AlN(10-10), with one OH on each top Al and one H on each top N, Ti atom (bonded to 4 Cl, and to 2 O of the surface) of intact adsorbed TiCl4, coverage 1.08 per nm² by r²SCAN on r²SCAN+rVV10 geometries (remark: the surface is metastable, as it has a lower form; less sure, as electrons probably drifted into a level that the hole pulls down) → Bader charge on Ti in the core-hole state, including the charge of the hole 1.88 e, ΔN_Bader of the adsorbate (core-hole state minus ground state, overestimates charge transfer) 0.30
structurally distorted (100)-oriented cubic TaN with a bare surface, Ti atom (bonded to 4 O, and to N of the surface) of intact adsorbed Ti(OiPr)4, 0.65 nm⁻² coverage by r²SCAN on r²SCAN+rVV10 geometries (remark: the thin slab distorts; the surface is metastable, as it has a lower form) → net Bader charge of the titanium atom in the ground state 1.78 e, Bader charge on Ti in the core-hole state, including the charge of the hole 1.44 e, ΔN_Bader of the adsorbate (core-hole state minus ground state, overestimates charge transfer) 1.24
pristine Cu(111), Ti atom (in C4H12N2Ti; bonded to 2 N, and to 4 Cu of the surface) of the adsorbed product of the step Ti(NMe2)3* → Ti(NMe2)2* + NMe2* (earlier: Ti(NMe2)4 dissociates at its bond to NMe2), 1.14 nm⁻² coverage by r²SCAN on r²SCAN+rVV10 geometries (remark: the product may have lower forms) → net Bader charge of the titanium atom in the ground state 1.70 e, Bader charge on Ti in the core-hole state, including the charge of the hole 1.29 e, ΔN_Bader of the adsorbate (core-hole state minus ground state, overestimates charge transfer) 1.21
O-enriched TiN(001)/monoclinic HfO2(010)/TiN(001) heterostructure (O excess of 7.5 nm⁻²), Ti atom (bonded to 4 O at 1.75 to 2.37 Å and 3 N at 2.13 to 2.39 Å; bonded to the added N; 0.9 Å outside the electrode's outer plane) at interstitial N (in the electrode's outer plane) in a stack by r2SCAN (remark: one small model of the interface; includes a wider rearrangement of the stack) → ground-state net Bader charge on the titanium atom 2.15 e
4H-SiC, titanium atom occupying a silicon lattice site neighboring oxygen in an interstitial position, 4H polytype, charge 0, on the C site with 4 Si at 1.88 to 1.90 Å and the Si site with 4 C at 1.88 to 1.89 Å, atom: Ti with 1 O at 1.91 Å and 4 C at 2.01 to 2.04 Å, part of the defect by r2SCAN → net Bader charge on Ti in the ground state 1.79 e